tetragonal Al2Co3Cu [#99], under biaxial strain of +1.5% in the (001) plane
functional: optB88-vdW
density of states within about 0.2 eV of the Fermi level: 0.782 states/eV per atom
spin polarisation near the Fermi level: -40.09 %
largest spin moment on one atom: 1.344 μB
energy relative to the unstrained cell: 2.102 meV/atom
mean in-plane stress, positive in tension: 1.964 GPa

rhombohedral Au3GeSr2 [#166], +1.5% equibiaxial strain in (0001), other strain components zero
functional: DFT (LDA)
density of states within about 0.2 eV of the Fermi level: 0.412 states/eV per atom

tetragonal La2Mg [#123]
functional: DFT (r2SCAN)
density of states within about 0.2 eV of the Fermi level: 1.193 states/eV per atom
Drude plasma energy (mean over directions): 3.056 eV
Drude plasma energy (in the basal plane): 3.292 eV
Drude plasma energy (along c): 2.519 eV
resistivity times mean free path, ρλ (mean over directions): 17.90 10⁻¹⁶ Ω m²
resistivity times mean free path, ρλ (in the basal plane): 15.45 10⁻¹⁶ Ω m²

hexagonal yttrium disilicide, under +1.2% shear between [0001] and [1-100]
functional: TPSS
density of states within about 0.2 eV of the Fermi level: 0.570 states/eV per atom
mean Fermi velocity: 7.169 10⁵ m/s

hexagonal Ga2Zr [#191]
functional: HISS
density of states within about 0.2 eV of the Fermi level: 0.145 states/eV per atom

hexagonal Ag6AlCd [#187]
functional: MS0
density of states within about 0.2 eV of the Fermi level: 0.320 states/eV per atom

orthorhombic Ag3Cd2 [#71], uniaxially strained by -1.5% along [001]
functional: DFT (r2SCAN)
density of states within about 0.2 eV of the Fermi level: 0.263 states/eV per atom
energy relative to the unstrained cell: 1.141 meV/atom
uniaxial stress, positive in tension: -1.157 GPa

orthorhombic Pt2Ta [#63]
functional: DFT (LDA)
density of states within about 0.2 eV of the Fermi level: 0.416 states/eV per atom